Calculated properties

| Formula | System | Functional | Remark | Et − Ev (0/-2), a-Si₃N₄ [eV] |
|---|---|---|---|---|
| interstitial oxygen near the interface of SiO₂ on Si₃N₄ | depth of 5.5 Å in amorphous SiO₂ from interface 1, 2 Si neighbor(s) in charge state 0, 2 Si neighbor(s) in charge state -2 | HISS | one site in one model; the defect moves or rebonds away from this site; not converged with the cell's size; its depth differs with its charge; the same calculation in HSE06 missed its lab check | 2.18 |